We ran r2SCAN on HSE06 geometries on Ga$_{N}$ in GaN (gallium nitride) (charge 0, spin 1, about C3v symmetry, nucleus: N with 4 Ga at 1.92 to 1.97 Å, 3.39 Å from the atom with the most spin, mean of 3 alike) (remark: the sign means little, as η is near 1) and found that its ¹⁴N NQCC is 0.53 MHz.

We ran r2SCAN on HSE06 geometries on P$_{Si}$ in β-silicon nitride (charge 0, spin 1/2, about C1 symmetry, nucleus: N with 1 P at 1.69 Å and 2 Si at 1.74 to 1.75 Å, 1.69 Å from the atom with the most spin) (remark: this charge is never the stable one) and found that its ¹⁴N NQCC is -3.20 MHz and its Voronoi atomic spin population ρ is 0.067 electrons.

We ran r2SCAN on HSE06 geometries on Al$_{N}$ in AlN (aluminum nitride) (charge -1, spin 1/2, about Cs symmetry, nucleus: N with 4 Al at 1.85 to 1.93 Å, 3.33 Å from the atom with the most spin, mean of 2 alike) (remark: the sign means little, as η is near 1) and found that its ¹⁴N NQCC is -0.50 MHz.

When C$_{N}$ in c-boron nitride (charge 0, spin 1/2, about C3v symmetry, nucleus: N with 4 B at 1.53 to 1.58 Å, 2.62 Å from the atom with the most spin, mean of 3 alike) is calculated with r2SCAN on HSE06 geometries, the ¹⁴N NQCC is 0.39 MHz and the Voronoi atomic spin population ρ is 0.040 electrons.

We ran r2SCAN on HSE06 geometries on the F$_{O}$–H$_{i}$ center in sinoite (disilicon dinitride oxide) (charge -1, spin 1/2, about Cs symmetry, nucleus: N with 3 Si at 1.71 to 1.81 Å, 1.81 Å from the atom with the most spin, mean of 2 alike) (remark: this charge is never the stable one) and found that its ¹⁴N NQCC is -2.25 MHz and its Voronoi atomic spin population ρ is 0.027 electrons.